## LaPtSbO6 [P312]
DFT-r2SCAN results
lanthanum phonon band centre: 121 cm-1
platinum phonon band centre: 200 cm-1
antimony phonon band centre: 238 cm-1
oxygen phonon band centre: 457 cm-1

## Pb2HgO2Cl2 [C2/m]
r2SCAN+rVV10 results
lead phonon band centre: 76 cm-1
mercury phonon band centre: 92 cm-1
oxygen phonon band centre: 381 cm-1
chlorine phonon band centre: 116 cm-1

## RbCd(CO3)F [P-6c2]
DFT-r2SCAN results
rubidium phonon band centre: 90 cm-1
cadmium phonon band centre: 123 cm-1
carbon phonon band centre: 1002 cm-1
oxygen phonon band centre: 499 cm-1
fluorine phonon band centre: 200 cm-1

## oP10-chromium tetraboride
DFT-r2SCAN results
chromium phonon band centre: 369 cm-1
boron phonon band centre: 637 cm-1

## CsCl-type ruthenium monosilicide [Pm-3m]
DFT-r2SCAN results
ruthenium phonon band centre: 201 cm-1
silicon phonon band centre: 301 cm-1

## HfMnSi [Pnma]
DFT-r2SCAN results
average phonon frequency: 226 cm-1
Debye characteristic temperature from the first moment of the phonon spectrum: 434 K
largest gap in the phonon spectrum: 60 cm-1
energy of zero-point lattice vibrations: 42.1 meV per atom
cV(298 K): 0.255 kJ/(kg K)

## Dy2Tc2O7 [Fd-3m]
DFT-r2SCAN results
dysprosium phonon band centre: 122 cm-1
technetium phonon band centre: 247 cm-1
oxygen phonon band centre: 438 cm-1

## KEuSiS4 [P21]
DFT-r2SCAN results
potassium phonon band centre: 89 cm-1
europium phonon band centre: 95 cm-1
silicon phonon band centre: 382 cm-1
sulfur phonon band centre: 226 cm-1